Simulation summary

Within hybrid DFT (HSE06), the (1 0 0) surface plane of GeSc2Te4 [No. 119] (8.7 Å thick) is found to have an E_surf of 0.3 J/m². Within hybrid DFT (HSE06), the (1 1 0) surface plane of Rh4Co [No. 87] (12.5 Å thick) is found to have a magnetic moment per atom of 1.3 μB per atom. Within hybrid DFT (HSE06), Sc2Ag3 [I4/mmm] is found to have a N(E) within ~0.2 eV of E_F of 0.450 states/eV per atom. Tl3SeF [No. 11] was studied in PET-MAD-S 1.6 (machine-learned potential), where its formation energy per atom equals -1.0 eV atom⁻¹. Within LAK, CsHg2TlTe4 [No. 23] is found to have an onset energy of strong light absorption (abs. coeff. 10/μm) of 1.659 eV, a reflectance at 589 nm of 30.27 %, a real refractive index (589 nm) of 3.111, an optical constant k at λ = 589 nm of 0.972, a real refractive index (193 nm) of 1.320 and an optical constant k at λ = 193 nm of 1.523. The (0 0 1) surface plane of TiSiO4 (titanium orthosilicate) [No. 113] (11.4 Å thick) was studied in MACE-MPA-0+D3(BJ) (machine-learned potential), where its E_surf equals 2.4 J/m². Within MACE-MPA-0 (machine-learned potential), VW2Ge3Si3 [No. 107] is found to have a formation energy per atom of -0.2 eV atom⁻¹. Within PET-OMAD-S (machine-learned potential), AuSn4Sb [C2/c] is found to have a V/N of 26 Å³/atom. Within mBEEF, TaNbMoP3 [No. 38] is found to have a N(E) within ~0.4 eV of E_F of 0.293 states/eV per atom. A (001) film of LaIrGe2 (thickness of about 9 Å, with substitution of the outermost Ir by Pt) was studied in DFT (r2SCAN), where its N(E) within ~0.2 eV of E_F equals 0.415 states/eV per atom. Within DFT (PBEsol), a hydrogen-on-oxygen substitution in BaMnCO3F2 [No. 176] (1 of 18 replaced) is found to have a theoretical maximum gap around the Fermi energy of 1.192 eV and a theoretical energy separation between the highest filled and lowest empty states of 0.508 eV. Within vdW-DF-cx, Cs2La2SnPbF12 [No. 143] (remark: doubtful) is found to have a reciprocal of the direction-averaged inverse hole effective mass of 5.385 m_e.